DFT results

## lanthanum zinc iron oxide (LaZnFe2O6) (Pm, monoclinic)
HSE06 results
calculated Eg (direct): 1.23 eV